We ran DFT (PBE) on TlGaPAs in R3m and found that its bulk modulus K is 52 GPa.
When NbW3Si8 in C2/m is calculated with MACE-MPA-0 (machine-learned potential), the bulk modulus K is 274 GPa.